First-principles data

compound	space group	functional	result
BaV4F12	I4/mmm	r²SCAN+U	volume per atom 15.2 A^3/atom
LaCuO2	P63/mmc	r²SCAN + SOC	r2SCAN+SOC band gap 2.69 eV
rhombohedral As3 Ba8 Br4 Sb1	R-3m	r²SCAN+rVV10	computed band-gap energy 1.21 eV
Co2AsP	P21/m	r2SCAN	Bader volume averaged over Co sites 10.0 Å³; Bader volume averaged over As sites 15.6 Å³; Bader volume averaged over P sites 13.7 Å³
hexagonal Al1 Ga2 Mg5	P63/mmc	r2SCAN	computed band-gap energy 0.00 eV
orthorhombic Mo5 Ta1	Cmmm	r2SCAN	hyperbolic spectral bandwidth Δ(ħω) 0.00 eV; ⟨ε2^inter⟩ (800–2500 nm) 32
monoclinic Co1 Mn3 O16 P4	Pm	r²SCAN+U	elastic constant C44 21.1 GPa; elastic constant C55 56.3 GPa; elastic constant C66 24.3 GPa; elastic constant C15 1.7 GPa; elastic constant C25 5.5 GPa; elastic constant C35 -2.2 GPa
ZnB9N	R-3m	r2SCAN	distance between the nearest boron and nitrogen atoms 1.53 Å; NN B–B separation 1.69 Å; distance between the nearest zinc and nitrogen atoms 2.06 Å